Relaxed structures from a DFT study of Nb on Zr's site next to interstitial O in ZrO2 (P21/c)

They can include metastable forms and reference structures, such as a clean host or a free molecule. Learned potentials proposed many of the starting structures, and made any amorphous part.

A periodic cell (NbO97Zr47, charge -1), relaxed in HSE06:
145
Lattice="-4.2653 -10.3944 -5.2491 4.2653 -10.3944 5.2491 -11.1837 5.1972 5.2491" pbc="T T T"
Zr -3.409 -10.133 -3.741
O -4.966 -8.966 -2.79
O -4.499 -11.695 -2.504
O -4.552 -6.484 -2.524
O -2.66 -14.691 -1.812
O -7.758 -9.482 -1.846
O -2.637 -9.495 -1.842
O -2.622 -4.317 -1.835
Zr -6.063 -10.588 -1.53
Zr -6.041 -5.482 -1.438
Zr -3.835 -13.172 -1.095
Zr -8.905 -7.967 -1.104
Zr -3.834 -8.014 -1.13
O -1.938 -17.654 -0.996
O -7.239 -12.097 -0.797
O -2.093 -12.108 -0.809
O -12.403 -6.892 -0.792
O -2.121 -6.896 -0.807
O -7.351 -6.744 -0.512
O -0.226 -19.563 -0.12
O -5.357 -14.363 -0.147
O -0.173 -14.301 -0.119
O -10.498 -9.106 -0.14
O -5.394 -9.111 -0.131
O -0.233 -9.123 -0.147
O -5.371 -3.959 -0.093
O -10.508 -3.926 -0.144
O -0.23 -3.933 -0.129
O -4.936 -11.632 0.113
O -4.915 -6.486 0.147
O -10.082 -6.449 0.134
O -2.059 -15.934 0.583
O -8.157 -3.559 0.739
O -8.175 -8.729 0.792
O -3.061 -8.687 0.767
O -13.328 -3.514 0.779
O -3.053 -3.498 0.796
O -3.17 -13.694 0.855
Nb -1.555 -17.796 1.037
Zr -6.451 -12.811 1.11
Zr -1.354 -12.78 1.103
Zr -11.641 -7.565 1.103
Zr -1.354 -7.577 1.071
Zr -11.643 -2.379 1.081
Zr -6.492 -2.394 1.101
Zr -1.345 -2.379 1.092
Zr -6.507 -7.574 1.174
Zr -3.998 -15.483 1.459
Zr 0.864 -15.381 1.525
Zr -9.405 -10.176 1.55
Zr -4.244 -10.169 1.519
Zr 0.9 -10.203 1.501
Zr -9.393 -4.985 1.534
Zr 0.895 -4.967 1.519
Zr -4.254 0.212 1.522
Zr -4.241 -4.976 1.55
O -2.514 -11.239 1.815
O -12.857 -6.087 1.829
O -2.539 -6.096 1.835
O -7.694 -0.926 1.843
O -2.55 -0.882 1.82
O -7.685 -11.326 1.851
O -7.73 -6.132 1.962
O -2.827 -17.162 2.347
O -5.763 -14.281 2.487
O -0.681 -14.247 2.521
O -10.969 -9.051 2.511
O -5.799 -9.078 2.528
O -0.683 -9.061 2.474
O -10.957 -3.864 2.487
O -5.817 -3.857 2.524
O -0.682 -3.851 2.486
O -5.809 1.333 2.48
O -5.407 -16.923 2.747
O -5.34 -11.744 2.741
O -0.225 -11.744 2.739
O -0.205 -6.539 2.732
O -10.51 -1.335 2.738
O -10.533 -11.713 2.786
O -10.518 -6.521 2.752
O -5.359 -6.529 2.776
O -5.35 -1.32 2.753
O -3.405 -14.741 3.331
O -8.64 -14.674 3.397
O 1.574 -9.642 3.419
O -8.608 -9.483 3.409
O -3.474 -9.495 3.415
O -8.625 -4.262 3.423
O -3.484 -4.305 3.422
O -8.626 0.901 3.405
Zr -6.929 -15.797 3.702
Zr -6.924 -10.642 3.722
Zr -1.784 -10.629 3.717
Zr -12.098 -5.417 3.703
Zr -1.763 -5.418 3.727
Zr -12.089 -0.219 3.709
Zr -6.918 -0.203 3.735
Zr -6.934 -5.413 3.769
Zr -12.193 -10.623 3.852
Zr -4.67 -13.264 4.097
Zr 0.448 -13.227 4.147
Zr 0.446 -8.072 4.071
Zr -9.834 -8.022 4.146
Zr -9.889 -13.209 4.166
Zr -4.677 -8.024 4.172
Zr -9.837 -2.805 4.155
Zr -4.682 -2.812 4.171
Zr -9.835 2.385 4.152
O -2.97 -12.127 4.437
O 2.17 -12.136 4.446
O -8.149 -12.087 4.472
O -8.14 -6.887 4.499
O -2.962 -6.899 4.469
O -8.143 -1.668 4.495
O -1.077 -9.158 5.12
O -6.246 -9.141 5.137
O -6.26 -3.917 5.156
O -10.955 -11.741 5.428
O -5.785 -11.676 5.357
O -0.659 -11.681 5.379
O -10.965 -6.46 5.363
O -5.799 -6.465 5.385
O -0.594 -6.519 5.355
O -10.971 -1.256 5.359
O -5.809 -1.258 5.392
O -10.962 3.92 5.375
O -9.068 -8.712 6.047
O -3.907 -8.709 6.038
O 1.287 -8.704 5.976
O -3.911 -3.505 6.033
O -9.08 1.702 6.037
O -9.103 -3.473 6.068
Zr -7.378 -7.588 6.358
Zr -2.21 -7.558 6.361
Zr -7.396 -2.343 6.397
Zr -5.127 -10.185 6.772
Zr -5.142 -4.964 6.788
O -8.589 -11.3 7.086
O -8.566 -6.092 7.066
O -3.45 -6.104 7.077
O -8.598 -0.865 7.119
O -6.694 -9.071 7.755
O -6.728 -3.862 7.763
O -6.254 -6.534 8.005
Zr -7.828 -5.422 8.982

A periodic cell (NbO97Zr47, charge -2, net moment 1 μB), relaxed in HSE06:
145
Lattice="-4.2653 -10.3944 -5.2491 4.2653 -10.3944 5.2491 -11.1837 5.1972 5.2491" pbc="T T T"
Zr -3.412 -10.13 -3.727
O -4.973 -9.037 -2.729
O -4.492 -11.709 -2.504
O -4.516 -6.493 -2.517
O -2.66 -14.666 -1.838
O -7.759 -9.484 -1.84
O -2.616 -9.483 -1.843
O -2.617 -4.312 -1.842
Zr -6.059 -10.589 -1.527
Zr -6.045 -5.512 -1.452
Zr -3.84 -13.175 -1.096
Zr -8.899 -7.965 -1.11
Zr -3.836 -8.021 -1.123
O -7.246 -12.106 -0.79
O -2.095 -12.097 -0.809
O -12.401 -6.893 -0.797
O -2.119 -6.895 -0.803
O -7.361 -6.741 -0.488
O -5.368 -14.351 -0.166
O -0.241 -19.548 -0.102
O -0.175 -14.274 -0.126
O -10.496 -9.105 -0.146
O -5.398 -9.111 -0.107
O -0.231 -9.12 -0.145
O -5.37 -3.958 -0.092
O -10.506 -3.929 -0.135
O -0.226 -3.933 -0.136
O -4.938 -11.627 0.111
O -4.918 -6.493 0.149
O -10.082 -6.446 0.133
O -2.063 -15.916 0.513
O -8.156 -3.559 0.74
O -8.176 -8.73 0.798
O -3.056 -8.688 0.772
O -13.337 -3.507 0.781
O -3.049 -3.511 0.789
O -3.173 -13.683 0.854
Nb -1.465 -17.847 1.008
Zr -6.444 -12.825 1.11
Zr -1.356 -12.783 1.096
Zr -11.64 -7.562 1.097
Zr -1.348 -7.575 1.079
Zr -11.644 -2.382 1.078
Zr -6.486 -2.395 1.097
Zr -1.35 -2.379 1.094
Zr -6.51 -7.578 1.181
Zr -3.898 -15.539 1.437
Zr 0.855 -15.385 1.513
Zr -9.404 -10.181 1.546
Zr -4.246 -10.17 1.523
Zr 0.897 -10.201 1.504
Zr -9.391 -4.984 1.534
Zr -4.245 -4.977 1.547
Zr 0.891 -4.962 1.512
Zr -4.242 0.228 1.505
O -7.677 -11.325 1.848
O -2.51 -11.23 1.81
O -12.856 -6.084 1.829
O -2.544 -6.102 1.836
O -7.696 -0.926 1.837
O -2.557 -0.913 1.839
O -7.734 -6.134 1.972
O -2.803 -17.116 2.365
O -5.796 -14.271 2.508
O -0.683 -14.257 2.516
O -5.803 -9.08 2.538
O -0.673 -9.056 2.478
O -10.96 -9.045 2.502
O -10.954 -3.862 2.487
O -5.823 -3.867 2.521
O -0.693 -3.856 2.476
O -5.812 1.324 2.476
O -5.413 -16.936 2.745
O -0.226 -11.752 2.734
O -5.329 -11.743 2.739
O -10.516 -6.519 2.749
O -0.202 -6.53 2.73
O -10.51 -1.336 2.738
O -10.52 -11.718 2.757
O -5.361 -6.533 2.779
O -5.362 -1.339 2.753
O -3.401 -14.735 3.328
O -8.649 -14.683 3.405
O 1.568 -9.666 3.419
O -8.609 -9.491 3.413
O -3.479 -9.496 3.418
O -8.628 -4.265 3.429
O -3.489 -4.308 3.418
O -8.627 0.896 3.406
Zr -6.921 -15.791 3.692
Zr -6.921 -10.646 3.719
Zr -1.78 -10.625 3.717
Zr -12.093 -5.418 3.705
Zr -1.76 -5.418 3.727
Zr -12.094 -0.221 3.705
Zr -6.911 -0.206 3.727
Zr -12.208 -10.625 3.848
Zr -6.934 -5.412 3.772
Zr -4.666 -13.275 4.089
Zr 0.443 -13.235 4.144
Zr 0.476 -8.069 4.097
Zr -9.834 -8.024 4.141
Zr -9.83 2.386 4.149
Zr -9.894 -13.199 4.162
Zr -4.678 -8.024 4.176
O 2.359 -7.279 4.172
Zr -9.836 -2.802 4.156
Zr -4.682 -2.812 4.17
O -2.969 -12.125 4.435
O 2.169 -12.141 4.446
O -8.138 -12.103 4.46
O -8.139 -6.888 4.5
O -2.971 -6.893 4.471
O -8.139 -1.675 4.487
O -1.12 -9.157 5.109
O -6.249 -9.142 5.138
O -6.264 -3.916 5.16
O -0.598 -6.522 5.346
O -10.911 -11.693 5.372
O -5.787 -11.675 5.356
O -0.654 -11.681 5.373
O -10.96 -6.453 5.359
O -5.802 -6.464 5.388
O -10.969 -1.257 5.356
O -5.809 -1.256 5.383
O -10.966 3.93 5.376
O 1.245 -8.76 5.958
O -9.067 -8.713 6.045
O -3.916 -8.703 6.044
O -3.917 -3.507 6.039
O -9.083 1.715 6.03
O -9.105 -3.468 6.074
Zr -7.381 -7.59 6.358
Zr -2.204 -7.561 6.358
Zr -7.397 -2.338 6.399
Zr -5.128 -10.187 6.771
Zr -5.143 -4.965 6.793
O -8.581 -11.295 7.078
O -8.564 -6.092 7.065
O -3.454 -6.105 7.075
O -8.587 -0.837 7.087
O -6.693 -9.072 7.753
O -6.733 -3.866 7.77
O -6.258 -6.536 8.007
Zr -7.833 -5.422 8.985

A periodic cell (NbO97Zr47, charge -1), relaxed in DD-r2SCAN (20.6% exact exchange):
145
Lattice="-4.2734 -10.3983 -5.2344 4.2734 -10.3983 5.2344 -11.1317 5.1992 5.2344" pbc="T T T"
Zr -3.419 -10.142 -3.731
O -4.975 -8.967 -2.778
O -4.494 -11.702 -2.506
O -4.548 -6.49 -2.528
O -2.679 -14.716 -1.796
O -7.755 -9.496 -1.832
O -2.659 -9.523 -1.818
O -2.644 -4.343 -1.811
Zr -6.052 -10.585 -1.53
Zr -6.03 -5.478 -1.439
Zr -3.834 -13.175 -1.094
Zr -8.878 -7.955 -1.109
Zr -3.833 -8.01 -1.128
O -1.932 -17.66 -1.008
O -7.211 -12.119 -0.815
O -2.08 -12.136 -0.827
O -12.361 -6.912 -0.81
O -2.105 -6.923 -0.827
O -7.33 -6.742 -0.507
O -0.245 -19.56 -0.108
O -5.352 -14.372 -0.14
O -0.182 -14.305 -0.117
O -10.476 -9.106 -0.138
O -5.392 -9.113 -0.127
O -0.244 -9.128 -0.142
O -5.366 -3.962 -0.09
O -10.488 -3.927 -0.139
O -0.242 -3.934 -0.125
O -4.919 -11.634 0.104
O -4.895 -6.486 0.137
O -10.051 -6.447 0.124
O -2.051 -15.947 0.591
O -8.146 -3.543 0.75
O -8.164 -8.713 0.802
O -3.07 -8.667 0.783
O -13.306 -3.495 0.794
O -3.062 -3.474 0.811
O -3.17 -13.696 0.862
Nb -1.544 -17.814 1.033
Zr -6.432 -12.819 1.104
Zr -1.352 -12.793 1.097
Zr -11.605 -7.573 1.095
Zr -1.349 -7.584 1.066
Zr -11.607 -2.385 1.076
Zr -6.47 -2.398 1.096
Zr -1.341 -2.383 1.087
Zr -6.486 -7.578 1.173
Zr -3.99 -15.497 1.455
Zr 0.863 -15.391 1.517
Zr -9.377 -10.182 1.542
Zr -4.232 -10.178 1.512
Zr 0.897 -10.21 1.493
Zr -9.365 -4.992 1.528
Zr -4.228 -4.981 1.544
Zr 0.892 -4.972 1.511
Zr -4.24 0.21 1.512
O -7.647 -11.309 1.827
O -2.49 -11.225 1.788
O -12.804 -6.069 1.805
O -2.513 -6.074 1.807
O -7.654 -0.906 1.819
O -2.524 -0.862 1.795
O -7.693 -6.118 1.949
O -2.818 -17.187 2.347
O -5.749 -14.283 2.483
O -0.682 -14.255 2.517
O -10.943 -9.055 2.508
O -5.783 -9.079 2.526
O -0.682 -9.063 2.47
O -10.927 -3.864 2.484
O -5.802 -3.855 2.522
O -0.683 -3.85 2.483
O -5.79 1.339 2.474
O -5.381 -16.923 2.728
O -0.211 -11.752 2.721
O -5.312 -11.748 2.725
O -10.475 -6.526 2.735
O -0.193 -6.542 2.714
O -10.467 -1.336 2.722
O -5.32 -1.32 2.736
O -10.49 -11.717 2.77
O -5.329 -6.531 2.761
O -3.397 -14.759 3.329
O -8.622 -14.698 3.404
O 1.563 -9.662 3.422
O -8.589 -9.503 3.415
O -3.47 -9.52 3.421
O -8.608 -4.282 3.432
O -3.48 -4.326 3.429
O -8.606 0.884 3.41
Zr -6.898 -15.796 3.69
Zr -6.894 -10.639 3.71
Zr -1.766 -10.627 3.703
Zr -12.054 -5.415 3.691
Zr -1.747 -5.415 3.714
Zr -12.044 -0.213 3.697
Zr -6.884 -0.194 3.722
Zr -12.144 -10.62 3.836
Zr -6.903 -5.408 3.76
Zr -4.644 -13.263 4.083
Zr 0.458 -13.226 4.132
Zr 0.458 -8.068 4.054
Zr -9.796 -8.017 4.132
Zr -9.799 -2.799 4.141
Zr -9.797 2.393 4.137
Zr -9.851 -13.207 4.154
Zr -4.654 -8.021 4.158
Zr -4.659 -2.806 4.157
O 2.193 -12.161 4.41
O -8.099 -12.11 4.441
O -2.933 -12.149 4.405
O -2.926 -6.922 4.434
O -8.089 -6.909 4.471
O -8.092 -1.686 4.463
O -1.066 -9.159 5.107
O -6.221 -9.145 5.127
O -6.235 -3.916 5.148
O -5.743 -11.679 5.333
O -10.912 -6.46 5.338
O -0.569 -6.522 5.331
O -10.917 -1.253 5.335
O -10.9 -11.74 5.403
O -0.633 -11.681 5.354
O -5.758 -6.464 5.363
O -5.769 -1.254 5.368
O -10.909 3.93 5.351
O -3.892 -8.691 6.036
O 1.296 -8.701 5.956
O -3.896 -3.484 6.031
O -9.051 1.725 6.033
O -9.04 -8.69 6.051
O -9.076 -3.45 6.069
Zr -7.336 -7.593 6.34
Zr -2.182 -7.566 6.339
Zr -7.354 -2.347 6.377
Zr -5.092 -10.193 6.751
Zr -5.107 -4.969 6.767
O -8.526 -11.282 7.045
O -8.502 -6.066 7.025
O -3.405 -6.085 7.036
O -8.536 -0.844 7.079
O -6.657 -9.072 7.738
O -6.691 -3.86 7.749
O -6.205 -6.535 7.975
Zr -7.777 -5.413 8.956

A periodic cell (NbO97Zr47, charge -2, net moment 1 μB), relaxed in DD-r2SCAN (20.6% exact exchange):
145
Lattice="-4.2734 -10.3983 -5.2344 4.2734 -10.3983 5.2344 -11.1317 5.1992 5.2344" pbc="T T T"
Zr -3.421 -10.139 -3.719
O -4.979 -9.036 -2.72
O -4.486 -11.715 -2.505
O -4.515 -6.497 -2.52
O -2.678 -14.689 -1.823
O -7.756 -9.497 -1.826
O -2.637 -9.51 -1.819
O -2.638 -4.336 -1.819
Zr -6.049 -10.586 -1.526
Zr -6.035 -5.505 -1.452
Zr -3.838 -13.177 -1.095
Zr -3.835 -8.017 -1.123
Zr -8.869 -7.949 -1.117
O -7.218 -12.126 -0.807
O -2.083 -12.125 -0.826
O -12.359 -6.912 -0.815
O -2.104 -6.92 -0.823
O -7.341 -6.734 -0.48
O -5.362 -14.359 -0.158
O -0.253 -19.552 -0.097
O -0.183 -14.278 -0.123
O -10.472 -9.103 -0.145
O -5.395 -9.111 -0.104
O -0.242 -9.124 -0.141
O -5.365 -3.96 -0.088
O -10.486 -3.928 -0.132
O -0.238 -3.934 -0.131
O -4.921 -11.628 0.102
O -4.898 -6.491 0.14
O -10.051 -6.443 0.122
O -2.057 -15.923 0.523
O -8.164 -8.712 0.806
O -3.064 -8.668 0.786
O -13.313 -3.487 0.795
O -8.145 -3.542 0.752
O -3.057 -3.488 0.802
O -3.175 -13.682 0.863
Nb -1.46 -17.858 1.005
Zr -6.425 -12.831 1.104
Zr -1.354 -12.796 1.091
Zr -11.603 -7.57 1.089
Zr -1.343 -7.582 1.073
Zr -11.607 -2.387 1.073
Zr -6.464 -2.397 1.092
Zr -1.344 -2.382 1.088
Zr -6.487 -7.58 1.181
Zr -3.898 -15.548 1.437
Zr 0.855 -15.393 1.506
Zr -9.375 -10.185 1.537
Zr -4.232 -10.178 1.516
Zr 0.895 -10.207 1.495
Zr -9.363 -4.991 1.527
Zr -4.232 -4.981 1.54
Zr 0.89 -4.966 1.505
Zr -4.228 0.226 1.496
O -7.639 -11.308 1.824
O -2.487 -11.216 1.784
O -12.802 -6.066 1.805
O -2.518 -6.08 1.809
O -7.656 -0.904 1.813
O -2.532 -0.893 1.816
O -7.697 -6.118 1.961
O -2.8 -17.138 2.368
O -5.777 -14.273 2.501
O -0.685 -14.263 2.512
O -5.786 -9.08 2.535
O -0.673 -9.057 2.473
O -10.934 -9.049 2.499
O -10.924 -3.862 2.483
O -5.807 -3.863 2.519
O -0.693 -3.854 2.474
O -5.792 1.333 2.47
O -5.387 -16.933 2.726
O -0.212 -11.759 2.716
O -10.478 -11.721 2.742
O -5.302 -11.746 2.723
O -10.473 -6.524 2.733
O -0.19 -6.533 2.712
O -10.466 -1.337 2.722
O -5.331 -1.336 2.737
O -5.331 -6.533 2.764
O -3.393 -14.749 3.327
O -8.629 -14.704 3.41
O 1.559 -9.682 3.42
O -8.589 -9.51 3.417
O -3.474 -9.519 3.423
O -8.61 -4.284 3.438
O -3.484 -4.326 3.424
O -8.607 0.88 3.411
Zr -6.891 -15.789 3.68
Zr -6.891 -10.643 3.707
Zr -1.762 -10.622 3.703
Zr -12.048 -5.415 3.693
Zr -1.744 -5.414 3.714
Zr -12.048 -0.214 3.693
Zr -6.877 -0.195 3.715
Zr -12.157 -10.62 3.833
Zr -6.903 -5.407 3.763
Zr -4.64 -13.27 4.075
Zr -9.855 -13.197 4.148
Zr 0.452 -13.233 4.129
Zr 0.489 -8.064 4.08
Zr -9.796 -8.018 4.128
O 2.371 -7.279 4.145
Zr -9.797 -2.796 4.142
Zr -9.793 2.395 4.134
Zr -4.654 -8.021 4.162
Zr -4.658 -2.805 4.156
O 2.191 -12.163 4.412
O -8.087 -12.125 4.429
O -2.932 -12.145 4.405
O -2.935 -6.914 4.436
O -8.087 -6.91 4.472
O -8.088 -1.691 4.456
O -1.108 -9.158 5.097
O -6.223 -9.145 5.128
O -6.238 -3.915 5.151
O -10.858 -11.691 5.349
O -5.744 -11.677 5.333
O -0.627 -11.681 5.348
O -10.907 -6.452 5.335
O -0.574 -6.524 5.323
O -10.915 -1.253 5.332
O -5.761 -6.462 5.366
O -5.768 -1.25 5.36
O -10.912 3.937 5.352
O 1.255 -8.755 5.939
O -9.038 -8.691 6.048
O -3.9 -8.685 6.041
O -3.901 -3.485 6.037
O -9.053 1.738 6.026
O -9.077 -3.445 6.074
Zr -7.338 -7.595 6.34
Zr -2.177 -7.567 6.336
Zr -7.355 -2.341 6.38
Zr -5.092 -10.194 6.75
Zr -5.108 -4.969 6.772
O -8.519 -11.277 7.038
O -8.5 -6.066 7.023
O -3.409 -6.086 7.035
O -8.524 -0.815 7.047
O -6.655 -9.071 7.736
O -6.694 -3.862 7.752
O -6.208 -6.536 7.977
Zr -7.781 -5.413 8.958

A periodic cell (NbO97Zr47, charge -1), relaxed in r2SCAN:
145
Lattice="-4.2817 -10.4501 -5.2588 4.2817 -10.4501 5.2588 -11.1779 5.2251 5.2588" pbc="T T T"
Zr -3.427 -10.188 -3.75
O -4.99 -9.013 -2.791
O -4.502 -11.762 -2.516
O -4.557 -6.524 -2.538
O -2.684 -14.788 -1.803
O -2.665 -9.573 -1.822
O -7.779 -9.545 -1.837
O -2.651 -4.368 -1.815
Zr -6.069 -10.643 -1.534
Zr -6.046 -5.51 -1.443
Zr -3.848 -13.245 -1.101
Zr -3.847 -8.055 -1.136
Zr -8.912 -8.001 -1.115
O -7.235 -12.182 -0.823
O -2.087 -12.198 -0.834
O -2.112 -6.96 -0.836
O -12.404 -6.949 -0.818
O -7.354 -6.781 -0.515
O -0.249 -19.659 -0.111
O -5.372 -14.446 -0.141
O -0.185 -14.375 -0.119
O -10.515 -9.152 -0.14
O -5.413 -9.16 -0.128
O -0.248 -9.173 -0.144
O -5.389 -3.982 -0.091
O -0.246 -3.953 -0.127
O -10.529 -3.947 -0.141
O -4.933 -11.691 0.106
O -10.084 -6.478 0.127
O -4.909 -6.517 0.141
O -2.061 -16.021 0.591
O -8.194 -8.753 0.812
O -3.081 -8.707 0.792
O -8.176 -3.557 0.758
O -13.355 -3.509 0.802
O -3.073 -3.488 0.819
O -3.18 -13.762 0.87
Nb -1.551 -17.902 1.038
Zr -6.454 -12.879 1.112
Zr -1.355 -12.852 1.104
Zr -11.647 -7.605 1.103
Zr -1.353 -7.616 1.073
Zr -11.648 -2.392 1.083
Zr -6.493 -2.405 1.103
Zr -1.345 -2.39 1.094
Zr -6.507 -7.61 1.181
Zr -4.004 -15.573 1.461
Zr 0.862 -15.464 1.521
Zr 0.897 -10.255 1.498
Zr -9.414 -10.229 1.546
Zr -4.251 -10.223 1.517
Zr -9.403 -5.011 1.534
Zr -4.247 -5 1.549
Zr 0.891 -4.992 1.516
Zr -4.26 0.214 1.517
O -7.676 -11.364 1.831
O -2.502 -11.278 1.792
O -12.851 -6.097 1.81
O -2.524 -6.1 1.811
O -7.683 -0.906 1.822
O -2.536 -0.864 1.8
O -7.721 -6.143 1.952
O -2.836 -17.273 2.357
O -5.776 -14.353 2.494
O -0.691 -14.325 2.527
O -10.988 -9.1 2.518
O -5.811 -9.124 2.537
O -0.692 -9.107 2.48
O -10.973 -3.882 2.494
O -5.829 -3.873 2.532
O -0.692 -3.868 2.494
O -5.816 1.347 2.485
O -5.402 -17.008 2.744
O -5.33 -11.808 2.739
O -0.212 -11.811 2.735
O -10.512 -6.56 2.75
O -0.194 -6.575 2.727
O -10.505 -1.344 2.736
O -10.528 -11.776 2.783
O -5.348 -6.564 2.776
O -5.339 -1.327 2.751
O -3.414 -14.835 3.35
O -8.658 -14.774 3.424
O 1.565 -9.712 3.44
O -8.625 -9.556 3.437
O -3.487 -9.571 3.442
O -8.641 0.886 3.43
O -3.496 -4.35 3.45
O -8.643 -4.307 3.454
Zr -6.927 -15.878 3.71
Zr -6.921 -10.697 3.73
Zr -1.776 -10.685 3.723
Zr -12.099 -5.447 3.712
Zr -1.756 -5.447 3.735
Zr -12.089 -0.218 3.716
Zr -6.912 -0.2 3.741
Zr -6.93 -5.44 3.779
Zr -12.19 -10.674 3.852
Zr -4.668 -13.333 4.1
Zr 0.452 -13.296 4.149
Zr -9.837 -8.062 4.149
Zr 0.45 -8.113 4.071
Zr -9.894 -13.276 4.17
Zr -4.678 -8.066 4.175
O 2.34 -7.297 4.239
Zr -9.841 -2.817 4.158
Zr -4.683 -2.824 4.174
Zr -9.838 2.4 4.154
O -2.949 -12.213 4.421
O 2.195 -12.225 4.427
O -2.943 -6.96 4.45
O -8.133 -12.175 4.456
O -8.122 -6.947 4.486
O -8.126 -1.697 4.479
O -6.254 -9.191 5.15
O -1.082 -9.207 5.129
O -6.267 -3.936 5.171
O -10.942 -11.797 5.427
O -5.767 -11.736 5.359
O -0.639 -11.739 5.38
O -0.576 -6.556 5.358
O -10.954 -6.491 5.364
O -5.782 -6.495 5.39
O -10.959 -1.258 5.361
O -5.793 -1.259 5.394
O -10.951 3.95 5.377
O 1.292 -8.749 5.984
O -9.081 -8.73 6.084
O -3.915 -8.732 6.069
O -9.115 -3.465 6.101
O -3.918 -3.498 6.064
O -9.09 1.736 6.065
Zr -7.368 -7.626 6.372
Zr -2.198 -7.599 6.371
Zr -7.387 -2.355 6.408
Zr -5.121 -10.24 6.78
Zr -5.136 -4.989 6.797
O -8.565 -11.334 7.073
O -8.541 -6.093 7.052
O -3.426 -6.112 7.064
O -8.576 -0.845 7.107
O -6.693 -9.116 7.773
O -6.728 -3.878 7.783
O -6.234 -6.569 8.014
Zr -7.814 -5.446 8.999

A periodic cell (NbO97Zr47, charge -2, net moment 1 μB), relaxed in r2SCAN:
145
Lattice="-4.2817 -10.4501 -5.2588 4.2817 -10.4501 5.2588 -11.1779 5.2251 5.2588" pbc="T T T"
Zr -3.432 -10.183 -3.739
O -4.999 -9.08 -2.734
O -4.494 -11.773 -2.516
O -4.523 -6.531 -2.532
O -2.683 -14.762 -1.83
O -2.644 -9.559 -1.824
O -7.78 -9.545 -1.83
O -2.646 -4.361 -1.823
Zr -6.065 -10.643 -1.531
Zr -6.05 -5.538 -1.458
Zr -3.852 -13.246 -1.102
Zr -3.849 -8.062 -1.13
Zr -8.906 -7.997 -1.121
O -7.243 -12.188 -0.815
O -2.09 -12.186 -0.833
O -2.11 -6.957 -0.832
O -12.402 -6.949 -0.823
O -7.365 -6.776 -0.491
O -5.382 -14.433 -0.158
O -0.259 -19.649 -0.101
O -0.186 -14.349 -0.126
O -5.416 -9.158 -0.105
O -0.247 -9.17 -0.143
O -10.513 -9.15 -0.146
O -5.388 -3.98 -0.091
O -0.243 -3.954 -0.133
O -10.527 -3.948 -0.134
O -4.934 -11.685 0.105
O -10.084 -6.474 0.126
O -4.912 -6.523 0.142
O -2.063 -16.001 0.522
O -8.195 -8.753 0.818
O -3.076 -8.708 0.795
O -8.175 -3.556 0.76
O -13.362 -3.501 0.802
O -3.069 -3.502 0.81
O -3.183 -13.75 0.869
Nb -1.469 -17.945 1.006
Zr -6.447 -12.89 1.112
Zr -1.357 -12.853 1.098
Zr -11.646 -7.602 1.097
Zr -1.347 -7.614 1.081
Zr -11.649 -2.393 1.079
Zr -6.487 -2.404 1.099
Zr -1.349 -2.389 1.096
Zr -6.509 -7.613 1.187
Zr -3.912 -15.623 1.443
Zr 0.854 -15.465 1.51
Zr 0.895 -10.252 1.501
Zr -9.412 -10.232 1.542
Zr -4.251 -10.223 1.522
Zr -9.401 -5.009 1.533
Zr -4.25 -5.001 1.545
Zr 0.888 -4.986 1.509
Zr -4.247 0.232 1.502
O -7.668 -11.362 1.828
O -2.498 -11.269 1.788
O -12.85 -6.093 1.809
O -2.529 -6.107 1.813
O -7.685 -0.905 1.817
O -2.543 -0.896 1.821
O -7.725 -6.143 1.962
O -2.811 -17.224 2.374
O -5.803 -14.345 2.511
O -0.694 -14.333 2.521
O -10.98 -9.094 2.509
O -5.814 -9.125 2.546
O -0.682 -9.1 2.485
O -10.97 -3.88 2.494
O -5.834 -3.881 2.53
O -0.702 -3.871 2.486
O -5.821 1.34 2.483
O -5.406 -17.018 2.742
O -5.321 -11.806 2.737
O -0.213 -11.817 2.73
O -10.511 -6.557 2.747
O -0.19 -6.564 2.727
O -10.504 -1.344 2.735
O -10.514 -11.779 2.755
O -5.35 -6.566 2.779
O -5.35 -1.343 2.751
O -3.41 -14.827 3.348
O -8.665 -14.781 3.43
O 1.562 -9.731 3.44
O -8.626 -9.562 3.439
O -3.491 -9.57 3.444
O -3.501 -4.351 3.445
O -8.642 0.881 3.432
O -8.646 -4.309 3.459
Zr -6.918 -15.871 3.7
Zr -6.918 -10.701 3.726
Zr -1.771 -10.68 3.723
Zr -12.094 -5.446 3.713
Zr -1.754 -5.445 3.735
Zr -12.094 -0.219 3.713
Zr -6.905 -0.201 3.735
Zr -12.201 -10.674 3.846
Zr -6.929 -5.438 3.782
Zr -4.664 -13.342 4.092
Zr 0.447 -13.303 4.146
Zr -9.837 -8.063 4.144
Zr 0.483 -8.106 4.098
Zr -9.898 -13.267 4.164
Zr -4.678 -8.066 4.179
O 2.375 -7.315 4.16
Zr -9.84 -2.814 4.159
Zr -4.682 -2.823 4.173
Zr -9.835 2.402 4.151
O -8.122 -12.188 4.445
O -2.948 -12.209 4.42
O 2.193 -12.227 4.428
O -2.952 -6.952 4.453
O -8.12 -6.948 4.486
O -8.122 -1.703 4.472
O -1.121 -9.205 5.12
O -6.256 -9.192 5.151
O -6.27 -3.935 5.173
O -10.901 -11.75 5.374
O -5.769 -11.734 5.359
O -0.633 -11.738 5.374
O -0.581 -6.557 5.35
O -10.949 -6.483 5.361
O -5.784 -6.494 5.392
O -10.958 -1.258 5.359
O -5.792 -1.256 5.385
O -10.954 3.959 5.378
O 1.258 -8.8 5.97
O -9.079 -8.73 6.081
O -3.922 -8.726 6.074
O -9.117 -3.459 6.106
O -3.923 -3.498 6.07
O -9.093 1.749 6.058
Zr -7.37 -7.628 6.372
Zr -2.191 -7.601 6.368
Zr -7.388 -2.349 6.41
Zr -5.122 -10.24 6.779
Zr -5.136 -4.989 6.801
O -8.558 -11.329 7.065
O -8.539 -6.093 7.051
O -3.429 -6.112 7.063
O -8.564 -0.818 7.076
O -6.692 -9.116 7.771
O -6.73 -3.881 7.786
O -6.237 -6.57 8.015
Zr -7.818 -5.446 9.001
